Calculated properties

tetragonal KCsMg₂As₂ in P4mm by PBEsol+D3 => E_form -0.79 eV/atom
trigonal PbSi₅C₆ in P31m by LDA (remark: doubtful: it includes the strain energy of another functional's geometry) => E_form 0.08 eV/atom
tetragonal Hg₂Cd₂Se₃Te in P4̄m2 by r²SCAN => E_form -0.48 eV/atom
cubic calcium hexafluorozirconate in Fm3̄m by PET-MAD-S 1.6+D3(BJ) (machine-learned potential) => E_form -4.12 eV/atom
rhombohedral CdHg₃ZnSe₅ in R3m by AM05 => E_form -0.37 eV/atom
Ca2Rh3As in R-3m by GGA-PBEsol => E_form -0.67 eV/atom
hexagonal MoCu in P6₃/mmc by r2SCAN+SOC => E_form 1.05 eV/atom
trigonal PbCdSnTe₃ in P3m1 by r2SCAN+SOC => E_form -0.35 eV/atom
rhombohedral chromium gallium carbide in R3m by r²SCAN => E_form -0.04 eV/atom
orthorhombic IrNiSi₂ in Pmn2₁ by PET-OMat-S (machine-learned potential) => E_form -0.60 eV/atom
rhombohedral SnPS₃ in R3̄ by GGA-PBEsol (remark: doubtful: it includes the strain energy of another functional's geometry) => E_form -0.34 eV/atom
monoclinic Mg₄InGaAs₂N₈ in Pm by r²SCAN => E_form -0.58 eV/atom
tetragonal LaYNb₂O₈ in I4̄ by HSE => E_form -3.34 eV/atom
cubic MgRh₂ in Fd3̄m by OFR2 => E_form -0.20 eV/atom
trigonal Ti₃S₃Se₂Te in P3m1 by rVV10 => E_form -1.19 eV/atom
BaSrGa2Si2 in P4mm by r²SCAN => E_form -0.30 eV/atom
tetragonal ZnAl₂SnAs₄ in I4̄2m by LDA (remark: doubtful: it includes the strain energy of another functional's geometry) => E_form -0.30 eV/atom
rhombohedral Pb₃ZnSe₃Te in R3m by GGA-PBEsol => E_form -0.41 eV/atom
rhombohedral KYSSe in R3m by RPA@r2SCAN => E_form -2.15 eV/atom
HfZrBr5Cl in Cm by rVV10 => E_form -1.66 eV/atom
Ni6Ga4AlSi in I4/mmm by MACE-MPA-0 (machine-learned potential) => E_form -0.42 eV/atom
tetragonal BaMg₂AgSi in I4mm by HSE => E_form -0.30 eV/atom
orthorhombic CdZnSnO₄ in Imma by r2SCAN+rVV10 => E_form -1.62 eV/atom
tetragonal Ti₂Rh₂BiAs in P4̄m2 by GGA-PBEsol => E_form -0.68 eV/atom
In2Ga2BAs5 in I-4m2 by HSE => E_form -0.16 eV/atom
RbTaSI3Cl in P1 by GGA-PBEsol => E_form -1.12 eV/atom
TiRu2 in Fd-3m by MS1 => E_form -0.19 eV/atom
cubic MgYZnGa in F4̄3m by GGA-PBEsol => E_form -0.41 eV/atom
hexagonal LuNbN₂ in P6₃/mmc by HSE => E_form -1.62 eV/atom
orthorhombic Cs₄Au₂PAs in Amm2 by r2SCAN+D4 (remark: doubtful: it includes the strain energy of another functional's geometry) => E_form -0.57 eV/atom
orthorhombic La₂Pd₂Ge in Immm by MACE-MPA-0 (machine-learned potential) => E_form -0.85 eV/atom
HfNi5 in F-43m by SevenNet-0 (machine-learned potential) => E_form -0.36 eV/atom